Ga2AlP3 (Cc), (010) surface, 5.8 Å film | PBEsol | computed E_g^dir 0.524 eV
Rb4GaI5 (No. 79), (100) face, 22.5 Å thick film | WC | computed E_g^dir 3.271 eV
InAlPAs (No. 8), (010) face, 6.1 Å thick film | sX-LDA | computed E_g^dir 0.901 eV
Ca2AsH (P4/nmm), (100) surface, 6.5 Å film | GW (G0W0 from r²SCAN) | computed E_g^dir 3.004 eV
AlCl3 (No. 148), 2D sheet, 2L | r²SCAN+D3(BJ) | computed E_g^dir 6.271 eV
GaAl2As3 (No. 31) | HISS | computed E_g^dir 2.283 eV
HgZnTe2 (I-42d), (110) surface, 8.9 Å film | HSE06 | computed E_g^dir 1.854 eV
KLiO (No. 64), (001) face, 9.6 Å thick film | HSEsol | computed E_g^dir 3.224 eV
SnZnSeTe (No. 186), 2D sheet, 1L | r²SCAN-L | computed E_g^dir 2.032 eV
In4GaAsSb4 (Imm2), (100) surface, 9.0 Å film | HSE06 | computed E_g^dir 1.096 eV
Po2Bi2S (R-3m) | HSEsol | computed E_g^dir 0.172 eV
CdZn3Te4 (No. 8), (010) face, 6.5 Å thick film | HISS+SOC | computed E_g^dir 2.693 eV